First-principles data

According to PBEsol on HSE06 geometries, rhenium at a substitutional site in diamond cubic Si in No. 227 (charge 0, spin 1/2, about D2d symmetry, nucleus: Si with 4 Si at 2.35 to 2.37 Å, 3.86 Å from the atom with the most spin, mean of 4 alike) (remark: another electronic state than HSE06's; not a gapped ground state in this method) has a net spin on the atom (in its Voronoi cell) of 0.003 electrons. According to r2SCAN on HSE06 geometries, the titanium interstitial in 4H-SiC (4H polytype, charge 0, spin 1, about Cs symmetry, nucleus: Si with 4 C at 1.86 to 1.98 Å and 1 Ti at 2.45 Å, 2.45 Å from the atom with the most spin, mean of 2 alike) (remark: the ground state is unsure) has a net spin on the atom (in its Voronoi cell) of 0.073 electrons. At the HSE level, an oxygen monovacancy in monoclinic HfO2 (charge -1, spin 1/2, on the O site with 4 Hf at a mean 2.20 Å, about C1 symmetry, nucleus: Hf with 6 O at 2.08 to 2.26 Å, with the most spin) shows a net spin on the atom (in its Voronoi cell) of 0.248 electrons, a net s spin on the atom (in its PAW sphere) of 0.001 electrons, a net p spin on the atom (in its PAW sphere) of 0.003 electrons and a net d spin on the atom (in its PAW sphere) of 0.179 electrons. At the DD-PBE0 on HSE06 geometries level, the vacancy–boron complex (V_{N}–B_{Si}) in beta-Si3N4 (charge +1, spin 1/2, on the N site with 3 Si at a mean 1.73 Å, about Cs symmetry, nucleus: Si with 4 N at 1.72 to 1.75 Å, 2.98 Å from the atom with the most spin, mean of 2 alike) (remark: this charge is never the stable one) shows a net spin on the atom (in its Voronoi cell) of 0.004 electrons.